DFT results

Crystal, Symmetry, Case, Method, Remark, Result, measured
Nb6GaC4, Cmcm, -, isotropic Eliashberg theory in PBEsol, -, isotropic Migdal–Eliashberg critical temperature 1.4 K, -
CrB-type ZrSi, -, -, isotropic Eliashberg theory in r²SCAN, -, isotropic Migdal–Eliashberg critical temperature 0.0 K, -
V3Mo3Si2, "R32, rhombohedral", -, isotropic Eliashberg theory in r²SCAN, -, isotropic Migdal–Eliashberg critical temperature 0.2 K, -
SrPdIn, "Pnma, orthorhombic", -, isotropic Eliashberg theory in r²SCAN, -, isotropic Migdal–Eliashberg critical temperature 0.0 K, -
RuZn6, "Fm-3m, cubic", -, isotropic Eliashberg theory in r²SCAN, -, isotropic Migdal–Eliashberg critical temperature 1.0 K, -
TiNb5C5, "Cm, monoclinic", spin-orbit: if heavy, isotropic Eliashberg theory in r²SCAN, -, isotropic Migdal–Eliashberg critical temperature 0.5 K, -
Ti2InC, "P63/mmc, hexagonal", -, isotropic Eliashberg theory in PBEsol, -, isotropic Migdal–Eliashberg critical temperature 0.0 K, superconducting temperature 3.1 K
Sc4S3, "Cmmm, orthorhombic", -, isotropic Eliashberg theory in r²SCAN, -, isotropic Migdal–Eliashberg critical temperature 0.1 K, -
La2Ni4ZnSi3, "P-4m2, tetragonal", -, isotropic Eliashberg theory in r²SCAN, -, isotropic Migdal–Eliashberg critical temperature 0.6 K, -
fcc La, Fm-3m, -, isotropic Eliashberg theory in PBEsol, relaxed again to a volume 9% smaller than its try's, isotropic Migdal–Eliashberg critical temperature 14.2 K, "superconducting temperature 5.85 K (β, specific heat)"
TaMo4, "I4/m, tetragonal", spin-orbit: if heavy, "Eliashberg theory (on r²SCAN's linear response, with PBEsol's spin-orbit correction)", -, "isotropic Migdal–Eliashberg critical temperature 0.0 K; r2SCAN superconducting critical temperature from the anisotropic Eliashberg equations with any spin–orbit coupling (SOC) correction applied 0.0 K; electron-phonon coupling constant λ 0.25; ω_log (r2SCAN, with any SOC correction) 22.3 meV; Sommerfeld constant from r2SCAN with any spin-orbit coupling correction included 6.16 mJ/(mol K²); λ_ep⟨(ħω)²⟩ in r²SCAN, including any correction for spin–orbit coupling 144 meV²", -
Sc5Se6, "C2/m, monoclinic", -, isotropic Eliashberg theory in r²SCAN, -, isotropic Migdal–Eliashberg critical temperature 0.3 K, -
Ti2TcIn, "P4/mmm, tetragonal", -, isotropic Eliashberg theory in r²SCAN, -, isotropic Migdal–Eliashberg critical temperature 0.0 K, -
PaAs, "Fm-3m, cubic", -, isotropic Eliashberg theory in PBEsol, -, isotropic Migdal–Eliashberg critical temperature 0.0 K, -
Nb2InC MAX phase, P63/mmc, -, isotropic Eliashberg theory in PBEsol, -, isotropic Migdal–Eliashberg critical temperature 0.0 K, superconducting temperature 7.5 K
Ti3GeC2, P63/mmc, -, isotropic Eliashberg theory in r²SCAN, -, isotropic Migdal–Eliashberg critical temperature 0.0 K, -
La4P2Cl3, "P-3m1, trigonal", -, isotropic Eliashberg theory in r²SCAN, -, isotropic Migdal–Eliashberg critical temperature 0.9 K, -
Al5Si, "P4/mmm, tetragonal", -, isotropic Eliashberg theory in PBEsol, -, isotropic Migdal–Eliashberg critical temperature 5.9 K, -
PtGe2, Pnnm, -, isotropic Eliashberg theory in r²SCAN, -, isotropic Migdal–Eliashberg critical temperature 0.5 K, -
WCoB, "Pnma, orthorhombic", -, isotropic Eliashberg theory in PBEsol, -, isotropic Migdal–Eliashberg critical temperature 0.0 K, -
NbMoGaC, P63mc, spin-orbit: if heavy, isotropic Eliashberg theory in r²SCAN, -, isotropic Migdal–Eliashberg critical temperature 8.1 K, -
Y2AlS, "Cmcm, orthorhombic", -, isotropic Eliashberg theory in r²SCAN, -, isotropic Migdal–Eliashberg critical temperature 0.5 K, -
Ti2CH, "R-3m, rhombohedral", -, isotropic Eliashberg theory in PBEsol, -, isotropic Migdal–Eliashberg critical temperature 1.9 K, -
ScHf5N6, "C2/m, monoclinic", -, isotropic Eliashberg theory in r²SCAN, -, isotropic Migdal–Eliashberg critical temperature 7.1 K, -
ZrZnAl2, "P4/mmm, tetragonal", -, isotropic Eliashberg theory in r²SCAN, -, isotropic Migdal–Eliashberg critical temperature 0.0 K, -
Y2RhSi, Amm2, -, isotropic Eliashberg theory in PBEsol, -, isotropic Migdal–Eliashberg critical temperature 0.9 K, -
Zr3GaN, "Cmcm, orthorhombic", -, isotropic Eliashberg theory in r²SCAN, -, isotropic Migdal–Eliashberg critical temperature 0.4 K, -
In3SnO6, "R-3, rhombohedral", -, isotropic Eliashberg theory in r²SCAN, -, isotropic Migdal–Eliashberg critical temperature 0.0 K, -
Sc2N, "R-3m, rhombohedral", -, isotropic Eliashberg theory in r²SCAN, -, isotropic Migdal–Eliashberg critical temperature 0.4 K, -
Sc3AsS2, "Immm, orthorhombic", -, isotropic Eliashberg theory in r²SCAN, -, isotropic Migdal–Eliashberg critical temperature 0.6 K, -
La3ZrO, Pm-3m, -, isotropic Eliashberg theory in r²SCAN, -, isotropic Migdal–Eliashberg critical temperature 2.8 K, -
rock-salt HoS, -, -, isotropic Eliashberg theory in PBEsol, -, isotropic Migdal–Eliashberg critical temperature 2.2 K, -